First-principles data

crystal; case; method; remark; log10 θ_mol,eq (fractional, non-reactive) at 250 °C
amorphous Si3N4 with 4.3 NH2 and 4.3 NH per nm²; "bis(cyclopentadienyl)dihydridomolybdenum adsorbed on a full inhibitor layer of acetic acid (bound by AcOH + NH2* → C2H3O2* + NH3; 4.3 per nm²), less one molecule per cell,, 1.16 nm² cell, gas at 10 Pa"; transition-state theory on r2SCAN+rVV10; "not checked against measurements; one patch of a glass that a learned potential made; the slab has a lower form; with estimated vibrations"; -5.6
amorphous HfO2 with 6.7 OH/nm²; bis(tert-butylimido)bis(dimethylamido)molybdenum adsorbed, 2.39 nm² cell, gas at 10 Pa; transition-state theory on optB88-vdW//r2SCAN+rVV10; "not checked against measurements; one patch of a glass that a learned potential made"; -4.4
clean Cu(111); "(benzene)(1,3-cyclohexadiene)ruthenium adsorbed on a full inhibitor layer of butanethiol (bound by BuSH → C4H9S* + ½ H2; 6.1 per nm²), less one molecule per cell,, 1.48 nm² cell, gas at 10 Pa"; transition-state theory on rev-vdW-DF2//r2SCAN+rVV10; "not checked against measurements; with estimated vibrations"; -10.0
SiO2(101) (α-cristobalite, 4.9 Si-H/nm²); tetrakis(ethylmethylamido)hafnium adsorbed, 1.63 nm² cell, gas at 10 Pa; transition-state theory on r2SCAN+rVV10; not checked against measurements; -9.2
clean Ru(0001); "tricarbonyl(trimethylenemethane)ruthenium adsorbed on a full inhibitor layer of benzoic acid (bound by PhCOOH → C7H5O2* + ½ H2; 1.9 per nm²), less one molecule per cell,, 1.57 nm² cell, gas at 10 Pa"; transition-state theory on optB88-vdW//r2SCAN+rVV10; "not checked against measurements; with estimated vibrations"; 0.0
NH2- and H-passivated Si(100)-(2×1) with one of each on every dimer and the NH2 groups lined up on a single side of the row; MoCl5 adsorbed, 1.18 nm² cell, gas at 10 Pa; transition-state theory on HSE06-D3(BJ)//r2SCAN+rVV10; "not checked against measurements; includes a rearrangement of the surface; the adsorbed molecule has a nearly broken bond"; 0.0
amorphous Al2O3 with 7.2 OH per nm²; "H2 adsorbed on a full inhibitor layer of trimethoxy(phenyl)silane (bound by SiPh(OMe)3 + H* → SiC8H11O2* + CH4O; 1.8 per nm²), 1.11 nm² cell, gas at 10 Pa"; transition-state theory on ωB97M-V//r2SCAN+rVV10; "r2SCAN+rVV10 missed its lab check on layers' densities and losses; one patch of a glass that a learned potential made; the slab has a lower form"; -8.2
clean (100) surface of TiN; "bis(ethylcyclopentadienyl)ruthenium adsorbed on a full inhibitor layer of butylsilane (bound by SiH3(nBu) → SiC4H11* + ½ H2; 5.6 per nm²), 1.78 nm² cell, gas at 10 Pa"; transition-state theory on rev-vdW-DF2//r2SCAN+rVV10; "not checked against measurements; with estimated vibrations"; -11.1